PW6B95-D3(BJ)//ωB97X-D3(BJ) gives the gas-phase proton-transfer reaction SiHCl₃ + HCl → SiCl₄ + H₂ an enthalpy of reaction at 298 K of -76.3 kJ/mol.

LAK + Boltzmann transport with a constant mean free path predicts that nickel zinc germanide (Ni₂Zn₃Ge) (Fd-3m) (geometry optimized at the r²SCAN level) (remark: not checked against measurements) has a transverse ordinary magnetoresistance Δρ/ρ_0 (three-axis mean, B × mean free path = 100 T·nm) of 3.6 %, a transverse ordinary magnetoresistance Δρ/ρ_0 (three-axis mean, B × mean free path = 1000 T·nm) of 55 %, a relative resistivity change from orbital motion in a longitudinal magnetic field, averaged over three axes at Bℓ = 100 T nm of 2.2 % and a relative resistivity change from orbital motion in a longitudinal magnetic field, averaged over three axes at Bℓ = 1000 T nm of 36 %.

r²SCAN-D4//ωB97X-D3(BJ) gives gaseous Ru(allyl) (name: (allyl)ruthenium) (remark: not checked against measurements) an ionisation energy (vertical) of 6.58 eV and an adiabatic ionisation potential (AIP) of 6.52 eV.

ωB97X-D3(BJ) predicts that the transition state of the gas-phase reaction HfCl4 + Si(OCH3)(OSiH3)3 → Hf(OSi(OSiH3)3)Cl3 + CH3Cl (singlet path; second reactant: a molecular model of a methoxy group; surface modeled: silica) (remark: another of the model's groups binds in the highest saddle, which may lie too low) has an interatomic distance R(Hf-Cl) of the cleaving bond of 2.55 Å, a Mayer bond index of the breaking Hf···Cl bond of 0.61, an interatomic distance R(C-O) of the cleaving bond of 2.21 Å, a Mayer bond index of the breaking C···O bond of 0.23, a r(Hf–O) for the bond being formed of 2.10 Å and a MBO of the forming Hf–O bond of 0.62.